First-principles data

IrCl(CO)⁻ + CO⁺ ion-pair channel of gas-phase IrCl(CO)2 under electron impact / ωB97M-V//ωB97X-D3(BJ) (remark: not checked against measurements) / 0 K thermochemical threshold energy: 13.31 eV
the reaction CH2C(C)CH2* → CH2CCH2* + C* on Al-terminated θ-CuAl2(001) / rev-vdW-DF2 (remark: the saddle has no imaginary mode on a rigid slab; a much lower path may exist) / length of the breaking C-C bond at the TS: 1.56 Å / total net Bader charge of the adsorbed species in the TS geometry: -3.19 e / ΔZPE‡ (forward): -0.08 eV
gas-phase reaction HfCp2Cl2 + HOSiH2OSiH2OH → Hf(OSiH2OSiH2OH)CpCl2 + CpH, path: direct proton transfer from the second OH; second reactant: a molecular model of a pair of neighbouring silanols; surface modeled: silica / PBE0-D3(BJ)//ωB97X-D3(BJ) (remark: not checked against measurements; part of the path wasn't followed, so the barrier may be higher; a far lower saddle may exist) / relative enthalpy ΔH of the singlet TS in step 2 of 2 at 298 K (separated reactants as zero): 20.0 kJ mol⁻¹
gas-phase abstraction Ru(C6H6)(chd) + NH2 → Ru(cyclo[CH2CHCHCHCHCH])(C6H6) + NH3, chd: 1,3-cyclohexadiene / r²SCAN-D4//ωB97X-D3(BJ) (remark: the same calculation in ωB97M-V missed its lab check on transition metals' reaction enthalpies) / enthalpy change of the reaction at 298 K: -86.1 kJ mol⁻¹
pair of neutral Fe and Rh atoms in vacuum, zero of energy at infinitely separated atoms, lowest electronic state obtained / scalar-relativistic PBE0 (remark: not checked against measurements) / E_int at R = 1.2 Å: 37.41 eV / E_int at R = 1.3 Å: 22.03 eV / E_int at R = 1.4 Å: 12.99 eV / E_int at R = 1.5 Å: 6.863 eV / E_int at R = 1.6 Å: 3.187 eV / E_int at R = 1.8 Å: -0.625 eV
V_O defect in the interface region of a-HfO2 on a-InGaZnO4, d = 6.5 Å from interface 2 into a-InGaZnO4, first shell 1 Ga / 1 In / 1 Zn / HSE06 (remark: one site in one model; one charge is only metastable; the glass itself may hold the carrier; a nearby site is lower; a lower state of another sort isn't counted; a lower structure may be missing; this method missed its lab check; includes rebonding) / charge transition level above the a-InGaZnO4 VBM for +1 → +2, at the fixed geometry of the initial charge state: 0.46 eV / Franck-Condon relaxation energy in charge state +2 after the vertical transition from +1: 2.23 eV / offset ΔQ of the potential energy minima in the configuration coordinate diagram, +2/+1: 11.1 amu^½ Å
gas-phase reaction SiH2(NMe2)2 → SiH(NMe2)2 + H / a collision-limit estimate on r²SCAN-D4//PBE0-D3(BJ) (remark: not checked against measurements) / upper bound on log10(k∞/s⁻¹) at 200 °C: -23.0 / upper bound on log10(k∞/s⁻¹) at 300 °C: -16.0 / upper bound on log10(k∞/s⁻¹) at 400 °C: -11.0
bare Ru(0001), (1,3-cyclohexadiene)(p-cymene)ruthenium adsorbed on a full inhibitor layer of acetylacetone (enol) (bound by Hacac → C5H7O2* + ½ H2; 2.5 per nm²), less one molecule per cell,, 1.57 nm² cell, gas at 10 Pa / transition-state theory on rev-vdW-DF2//r²SCAN+rVV10 (remark: not checked against measurements; with estimated vibrations) / log10 of the equilibrium site occupancy (fraction of sites) by the intact molecule at 250 °C, neglecting reactions: -7.5